crystal  symmetry  theory  result
orthorhombic CsPdRhF6  Imma  r²SCAN  mean Bader basin volume (Cs) 39.0 Å³; mean Bader basin volume (Pd) 14.9 Å³; mean Bader basin volume (Rh) 12.2 Å³; mean Bader basin volume (F) 14.4 Å³
cubic TiRhPtCu  F-43m  r²SCAN  mean Bader basin volume (Ti) 8.8 Å³; mean Bader basin volume (Rh) 16.6 Å³; mean Bader basin volume (Pt) 19.3 Å³; mean Bader basin volume (Cu) 10.8 Å³
EuCl2  Pnma  r2SCAN+rVV10  mean Bader basin volume (Eu) 19.7 Å³; mean Bader basin volume (Cl) 26.9 Å³
orthorhombic AgBiZrS4  Imma  r²SCAN  mean Bader basin volume (Ag) 23.6 Å³; mean Bader basin volume (Bi) 21.4 Å³; mean Bader basin volume (Zr) 12.8 Å³; mean Bader basin volume (S) 28.1 Å³
rhombohedral Na3Tl3MgI8  R-3m  r2SCAN+rVV10  mean Bader basin volume (Na) 10.2 Å³; mean Bader basin volume (Tl) 33.7 Å³; mean Bader basin volume (Mg) 6.8 Å³; mean Bader basin volume (I) 52.1 Å³
orthorhombic ScIn2NpO8  Cmmm  r²SCAN  mean Bader basin volume (Sc) 8.7 Å³; mean Bader basin volume (In) 11.8 Å³; mean Bader basin volume (Np) 13.2 Å³; mean Bader basin volume (O) 14.0 Å³
SrSb5  C2/m  r2SCAN+rVV10  mean Bader basin volume (Sr) 20.5 Å³; mean Bader basin volume (Sb) 32.2 Å³
TaCoNiPt  Pmmm  r²SCAN  mean Bader basin volume (Ta) 12.3 Å³; mean Bader basin volume (Co) 11.3 Å³; mean Bader basin volume (Ni) 11.3 Å³; mean Bader basin volume (Pt) 17.9 Å³
Sr2CoPdAs4  Amm2  r²SCAN  mean Bader basin volume (Sr) 18.6 Å³; mean Bader basin volume (Co) 13.8 Å³; mean Bader basin volume (Pd) 20.0 Å³; mean Bader basin volume (As) 24.6 Å³
triclinic C32H28Ag2F2N2O4  P-1  r2SCAN+rVV10  mean Bader basin volume (Ag) 20.3 Å³; mean Bader basin volume (C) 10.2 Å³; mean Bader basin volume (O) 15.1 Å³; mean Bader basin volume (N) 13.4 Å³; mean Bader basin volume (H) 6.4 Å³; mean Bader basin volume (F) 15.1 Å³
tetragonal Sc2MgNi3  P4/mmm  r²SCAN  mean Bader basin volume (Sc) 10.6 Å³; mean Bader basin volume (Mg) 5.7 Å³; mean Bader basin volume (Ni) 21.1 Å³
La8C3N  P63mc  r²SCAN  mean Bader basin volume (La) 30.3 Å³; mean Bader basin volume (C) 18.6 Å³; mean Bader basin volume (N) 17.4 Å³
monoclinic C9H16O5Si2  C2/c  r2SCAN+rVV10  mean Bader basin volume (H) 6.4 Å³; mean Bader basin volume (Si) 3.2 Å³; mean Bader basin volume (C) 9.1 Å³; mean Bader basin volume (O) 16.0 Å³
orthorhombic Co6Ge2Si  Amm2  r²SCAN  mean Bader basin volume (Co) 10.9 Å³; mean Bader basin volume (Ge) 13.2 Å³; mean Bader basin volume (Si) 10.3 Å³
tetragonal BiCrHfO6  P4_2nm  r2SCAN+U  mean Bader basin volume (Bi) 12.6 Å³; mean Bader basin volume (Cr) 7.9 Å³; mean Bader basin volume (Hf) 10.0 Å³; mean Bader basin volume (O) 13.1 Å³
monoclinic Ba6Rh2PBr3  C2/m  r2SCAN+rVV10  mean Bader basin volume (Ba) 29.4 Å³; mean Bader basin volume (Rh) 38.2 Å³; mean Bader basin volume (P) 40.8 Å³; mean Bader basin volume (Br) 42.4 Å³
rhombohedral LaAuBi  R-3m  r2SCAN+rVV10  mean Bader basin volume (La) 24.0 Å³; mean Bader basin volume (Au) 25.8 Å³; mean Bader basin volume (Bi) 37.0 Å³
orthorhombic Sr2Pd3Al5  Ibam  r²SCAN  mean Bader basin volume (Sr) 18.4 Å³; mean Bader basin volume (Pd) 30.7 Å³; mean Bader basin volume (Al) 14.7 Å³
monoclinic Na2Mn2(C2O4)(SO3)2·2H2O  C2/c  r2SCAN+U+rVV10  mean Bader basin volume (Na) 9.1 Å³; mean Bader basin volume (Mn) 10.4 Å³; mean Bader basin volume (H) 1.8 Å³; mean Bader basin volume (C) 5.4 Å³; mean Bader basin volume (S) 11.1 Å³; mean Bader basin volume (O) 16.1 Å³
orthorhombic TbNiGa2  Cmcm  r²SCAN  mean Bader basin volume (Tb) 17.1 Å³; mean Bader basin volume (Ni) 15.7 Å³; mean Bader basin volume (Ga) 17.9 Å³
orthorhombic Er2Au  Pnma  r²SCAN  mean Bader basin volume (Er) 18.8 Å³; mean Bader basin volume (Au) 37.7 Å³
rhombohedral Rb3K3MgI8  R-3m  r2SCAN+rVV10  mean Bader basin volume (Rb) 29.9 Å³; mean Bader basin volume (K) 23.1 Å³; mean Bader basin volume (Mg) 7.0 Å³; mean Bader basin volume (I) 58.0 Å³
tetragonal RuRh2Ga4  I4/mmm  r²SCAN  mean Bader basin volume (Ru) 17.6 Å³; mean Bader basin volume (Rh) 17.5 Å³; mean Bader basin volume (Ga) 12.9 Å³
orthorhombic Y2CoPtAl4  Amm2  r²SCAN  mean Bader basin volume (Y) 16.0 Å³; mean Bader basin volume (Co) 28.2 Å³; mean Bader basin volume (Pt) 35.6 Å³; mean Bader basin volume (Al) 13.0 Å³